Computed values

Crystal	Space group	Functional	Result	expt.
tetragonal Ca2PdH4	I4/mmm, #139	r2SCAN	volume 12 Å³ per atom	-
orthorhombic LaBiO2Te	Cmcm, #63	r2SCAN+rVV10	static dielectric constant 35	-
orthorhombic lithium metagermanate	Cmc2_1, #36	r2SCAN	density 3.53 g/cm³; energy above competing phases 5 meV/atom; cohesive energy 4.72 eV/atom	density = 3.53 g/cm³ (orthorhombic)
PbSnF4	P2/c	r2SCAN+rVV10	lowest optical vibration at Γ 42 cm⁻¹; highest vibration at Γ, with the longitudinal shift 442 cm⁻¹; least principal static permittivity 12.68	-